First-principles data

According to HSE, a C vacancy near the 4H-SiC/nitrided SiO2 interface, polar faces (1.3 Å into the 4H-SiC from interface 1, the Si face, (0001), of 4H-SiC against nitrided SiO2, at a site bonded to 4 Si) (remark: one site in one model; this method missed its lab check) has an ε(0/-1) − E_VBM, 4H-SiC of 2.81 eV, a 0/-1 transition level below the CBM of 4H-SiC of 0.33 eV, an E_t − E_v (0/-1), a-SiO2 of 5.35 eV, an E_CBM(a-SiO2) − ε(0/-1) of 2.12 eV, an ε(-1/-2) − E_VBM, 4H-SiC of 3.12 eV and a -1/-2 transition level below the CBM of 4H-SiC of 0.01 eV.